An In atom (bonded to 4 O and 1 H; to 5 O without the defect; 1.97 Å from the defect) at an O vacancy holding one H (charge +1; as H on metal; the missing O was bonded to 3 In; nearest metals In at 2.2 Å, In at 2.2 Å, In at 3.0 Å, Zn at 3.2 Å and In at 3.7 Å) in amorphous InGaZnO4 of low density (4.75 g/cm³) was studied in r2SCAN meta-GGA (remark: not checked against measurements; a learned potential made the glass; without the cell's charged background, about 0.2 eV higher per unit of positive charge; with the core hole its sign may differ), where its initial-state chemical shift of the In 1s binding energy from its mean in the defect-free film equals 0.26 eV and its ΔEB(In 1s, initial state) with respect to the same site in the defect-free cell equals 0.52 eV.